DFT results

According to HSE06 hybrid DFT, a missing indium atom near the interface of In$_{0.5}$Ga$_{0.5}$As coherently grown on InP(001) (5.1 Å from interface 1 on the In$_{0.5}$Ga$_{0.5}$As side, site with 4 As neighbors) (remark: one site in one model; one charge is only metastable; the defect moves or rebonds away from this site; not converged with the cell's size; this method missed its lab check) has an E$_{t}$ − E$_{v}$ (+2/+1), In$_{0.5}$Ga$_{0.5}$As of -0.24 eV, a trap depth below the In$_{0.5}$Ga$_{0.5}$As conduction band edge, +2/+1 transition of 0.75 eV, an E$_{t}$ − E$_{v}$ (+2/+1), InP of 0.23 eV, a trap depth below the InP conduction band edge, +2/+1 transition of 1.09 eV, an E$_{t}$ − E$_{v}$ (+1/0), In$_{0.5}$Ga$_{0.5}$As of 0.81 eV and a trap depth below the In$_{0.5}$Ga$_{0.5}$As conduction band edge, +1/0 transition of -0.30 eV.
At the TASK level, V_Ga near the interface of Al$_{2}$O$_{3}$ with the As-terminated (001) face of In$_{0.5}$Ga$_{0.5}$As (IF 1, upper As-terminated (001) In$_{0.5}$Ga$_{0.5}$As face against Al$_{2}$O$_{3}$, depth 5.4 Å in In$_{0.5}$Ga$_{0.5}$As, NN: 4 As) (remark: one site in one model; a metastable level in HSE06; not converged with the cell's size; the same calculation in HSE06 missed its lab check) shows an E$_{t}$ − E$_{v}$ (-1/-2), In$_{0.5}$Ga$_{0.5}$As of 0.28 eV.